* C10H13BrO4S in P-1: r2SCAN+rVV10 energy above the convex hull 228 meV atom⁻¹, cohesion energy 4.55 eV atom⁻¹, density ρ 1.83 g/cc